Calculated properties

Crystal  Space group  Case  Method  Ionization potential [eV]
LiGaGe (11-20)  P6_3mc  4.2 Å thick layer  DFT (LDA)  3.67
ordered Mg0.5Hg0.5Se0.5Te0.5 (11-20)  P3m1  8.9 Å thick layer  DFT (PBE)  5.68